DFT results

crystal, space group, functional, result
hexagonal Y3Mg3RhPt2, P-62m, r2SCAN, interband contribution to ε_2 at 3 eV 12; interband contribution to ε_2 at 5 eV 5.2
tetragonal Ti3VRu2, P4/mmm, r2SCAN, interband contribution to ε_2 at 0.5 eV 41; interband contribution to ε_2 at 0.75 eV 24; interband contribution to ε_2 at 1 eV 21; interband contribution to ε_2 at 1.25 eV 25; interband contribution to ε_2 at 1.5 eV 31; interband contribution to ε_2 at 2 eV 32
Ca2ZrIr3, P63/mmc, r2SCAN, interband contribution to ε_2 at 0.5 eV 45; interband contribution to ε_2 at 0.75 eV 31; interband contribution to ε_2 at 1 eV 28; interband contribution to ε_2 at 1.25 eV 31; interband contribution to ε_2 at 1.5 eV 26; interband contribution to ε_2 at 2 eV 21
tetragonal La15Mg4Al, P4/mmm, r2SCAN, interband contribution to ε_2 at 3 eV 7.9; interband contribution to ε_2 at 5 eV 3.8
cubic Co2FeAl, Fm-3m, r2SCAN, interband contribution to ε_2 at 0.5 eV 4.6; interband contribution to ε_2 at 0.75 eV 2.1; interband contribution to ε_2 at 1 eV 2.2; interband contribution to ε_2 at 1.25 eV 3.6; interband contribution to ε_2 at 1.5 eV 8.4; interband contribution to ε_2 at 2 eV 43
Cs2BH4, P21/m, r²SCAN+rVV10, interband contribution to ε_2 at 0.5 eV 0.04; interband contribution to ε_2 at 0.75 eV 0.34; interband contribution to ε_2 at 1 eV 0.74; interband contribution to ε_2 at 1.25 eV 2.6; interband contribution to ε_2 at 1.5 eV 2.5; interband contribution to ε_2 at 2 eV 0.63
BaMg2AuGa, I4mm, r2SCAN, interband contribution to ε_2 at 0.5 eV 46; interband contribution to ε_2 at 0.75 eV 32; interband contribution to ε_2 at 1 eV 31; interband contribution to ε_2 at 1.25 eV 36; interband contribution to ε_2 at 1.5 eV 23; interband contribution to ε_2 at 2 eV 17
orthorhombic La2CuGa3, Pmm2, r2SCAN, interband contribution to ε_2 at 3 eV 9.4; interband contribution to ε_2 at 5 eV 9.3
trigonal GeSb4Te4, P-3m1, r²SCAN+rVV10, interband contribution to ε_2 at 3 eV 12; interband contribution to ε_2 at 5 eV 3.3
tetragonal La2Ni4Si3P, P4mm, r2SCAN, interband contribution to ε_2 at 0.5 eV 51; interband contribution to ε_2 at 0.75 eV 30; interband contribution to ε_2 at 1 eV 17; interband contribution to ε_2 at 1.25 eV 10; interband contribution to ε_2 at 1.5 eV 10; interband contribution to ε_2 at 2 eV 14
orthorhombic Sr2AgSn3, Fmmm, r2SCAN, interband contribution to ε_2 at 0.5 eV 20; interband contribution to ε_2 at 0.75 eV 19; interband contribution to ε_2 at 1 eV 17; interband contribution to ε_2 at 1.25 eV 14; interband contribution to ε_2 at 1.5 eV 14; interband contribution to ε_2 at 2 eV 24
Zr4IrAl, I422, r2SCAN, interband contribution to ε_2 at 0.5 eV 127; interband contribution to ε_2 at 0.75 eV 94; interband contribution to ε_2 at 1 eV 60; interband contribution to ε_2 at 1.25 eV 40; interband contribution to ε_2 at 1.5 eV 25; interband contribution to ε_2 at 2 eV 18